Computed values

crystal, space group, case, method, remark, result
reaction Ti(CH3NCH2)* → Ti* + CH3NCH2* on Si/Ti-terminated C54-TiSi2(131) (axes a < b < c), -, -, harmonic transition-state theory on optB88-vdW//rev-vdW-DF2, the same calculation in rev-vdW-DF2 missed its lab check on barriers; no saddle was found on the path, "log10(k1/s⁻¹), forward step, T = 200 °C 5.9; log10(k1/s⁻¹), forward step, T = 300 °C 7.2; log10(k1/s⁻¹), forward step, T = 400 °C 8.2; common logarithm of the rate constant of the back reaction in s⁻¹ per site, at 300 °C and unit coverages 11.7"
bilayer of GaSe-type Ga2SSe (S-Ga-Ga-Se from the bottom) on PtSe2 in AbC CaaC stacking, -, "sites lettered from the bottom, anions in capitals, strained to a common lattice", r2SCAN+rVV10, not checked against measurements, energy relative to AbC AbbA stacking 73.52 meV per unit cell; van der Waals gap (distance between facing atomic planes) 3.844 Å; potential step (top vacuum minus bottom vacuum) 281.6 mV
GaInO₄Zn, P2/m, "nitrogen–zinc complex (N_O–Zn_Ga), with its cations ordered, on the O site with 2 Ga + 2 Zn neighbours at a mean 2.03 Å, net spin 1 μB at charge -1 and 0 μB at charge -2", hybrid DFT (HSE06), "the pair isn't bound at some charges; such barriers missed their lab check, and real ones can be far lower", "classical electron trapping barrier from configuration-coordinate potential energy curves, defect charge -1 before capture 0.15 eV; Marcus barrier for electron capture in charge state -1 0.13 eV; classical hole-capture energy barrier from the crossing of the configuration-coordinate curves, initial charge -2 1.21 eV; hole capture barrier from Marcus theory (initial charge state -2) 0.48 eV"
"GaInSe₂Te monolayer (α-In₂Se₃ type, Se-Ga-Te-In-Se bottom to top)", -, "the polar form is the one with its fourfold metal below, in a form with the polarity reversed, on its own relaxed lattice", DFT (r2SCAN), "not checked against measurements; rough, as the gap is nearly or fully closed; the gap closes away from the polar form, so it's sensitive to the k-mesh", total-energy difference E − E(polar) 289.05 meV per 5-atom cell